Calculated properties

Crystal & System & Functional & Unsigned imaginary frequency ν$_i$ [cm⁻¹] & Internuclear distance R(Mo–Si) of the additional bond between the two reactant fragments [Å] & Mayer bond order for the additional inter-reactant Mo-Si bond & Hirshfeld partial charge summed over the first reactant's atoms [e] \\
\hline
activated complex through which MoOCl$_4$ and SiH(CH$_3$)$_3$ exchange ligands in the gas phase to form MoH(O)Cl$_3$ and SiCl(CH$_3$)$_3$ & singlet path & ωB97X-D3(BJ) & 148 & 3.21 & 0.21 & -0.12 \\